Calculated properties

Calculations on monoclinic ordered Cd0.8Hg0.2S (Cm, monoclinic) with DFT (PBE) yield a lattice constant a of 7.276 Å, a cell parameter along the b axis of 4.201 Å and a unit-cell edge length c of 17.30 Å.
With DFT (PBE), we obtain for O substituting for N (ON) (site 1 of 4) in trigonal ordered Ga0.5Al2.5N2As (P3m1, trigonal) (sublattice concentration 1/16) a lattice constant a of 3.411 Å, a unit-cell edge length c of 17.21 Å, an average distance from the impurity site to the 4 nearest atoms of 2.069 Å and a ΔV/V (per-atom volumes) of 0.581 %.
With DFT (PBEsol), we obtain for monoclinic Pd-Ni compound Pd3Ni (C2/c, monoclinic) a lattice constant a of 9.315 Å, a cell parameter along the b axis of 5.370 Å, a unit-cell edge length c of 4.677 Å, a calculated density of 11.44 g/cc, a mean distance to the closest neighbouring atom of 2.624 Å and a conventional-cell β of 110.3 deg.
With DFT (PBEsol), we obtain for Ga substituting for Zn (GaZn) (site 1 of 3) in trigonal Zn3Cd3S5Te (P3m1, trigonal) (sublattice concentration 1/9) a lattice constant a of 4.031 Å, a unit-cell edge length c of 20.00 Å, an average distance from the impurity site to the 4 nearest atoms of 2.431 Å and a ΔV/V (per-atom volumes) of 1.384 %.
With DFT (PBEsol), we obtain for rhombohedral ordered Hg0.5Zn0.5Se (R3m, rhombohedral) ((0001) biaxial strain ε = -1% (a {111} plane of the underlying cubic structure)) a lattice constant a of 4.108 Å and a unit-cell edge length c of 20.73 Å.
With DFT (PBEsol), we obtain for rhombohedral NiCoO2 (nickel cobalt oxide) (R-3m, rhombohedral) a lattice constant a of 2.780 Å and a unit-cell edge length c of 16.69 Å.
With r2SCAN meta-GGA, we obtain for P substituting for Si (site 8 of 10) in SnGeSi10 (Cm) (5% P) a lattice constant a of 14.47 Å, a cell parameter along the b axis of 3.952 Å, a unit-cell edge length c of 9.256 Å, an average distance from the impurity site to the 4 nearest atoms of 2.347 Å and a ΔV/V (per-atom volumes) of -0.759 %.
Calculations on Lu substituting for Y in Mg2YB6 (P2/m) (1 in 4) with DFT (PBEsol) yield a lattice constant a of 3.145 Å, a cell parameter along the b axis of 3.635 Å, a unit-cell edge length c of 8.227 Å, an average distance from the impurity site to the 12 nearest atoms of 2.566 Å and a ΔV/V (per-atom volumes) of -0.783 %.
With r2SCAN meta-GGA, we obtain for As substituting for S (AsS) (site 2 of 6) in trigonal CdZn5S6 (cadmium zinc sulfide) (P3m1, trigonal) (sublattice concentration 1/18) a lattice constant a of 3.853 Å, a unit-cell edge length c of 19.21 Å, an average distance from the impurity site to the 4 nearest atoms of 2.441 Å and a ΔV/V (per-atom volumes) of 0.626 %.
With DFT (PBEsol), we obtain for 2H-zinc monoselenide a lattice constant a of 3.982 Å and a unit-cell edge length c of 6.542 Å. Measurements on it find a = 3.996 Å (wurtzite, 298 K, metastable phase).
Calculations on orthorhombic Ru-Pt compound Ru3Pt (Pmm2, orthorhombic) with r2SCAN meta-GGA yield a lattice constant a of 2.734 Å, a cell parameter along the b axis of 4.327 Å and a unit-cell edge length c of 4.725 Å.
With DFT (PBEsol), we obtain for tetragonal NiSr2TeO6 (I4/m, tetragonal) (remark: not the ground state) a lattice constant a of 5.514 Å and a unit-cell edge length c of 8.071 Å.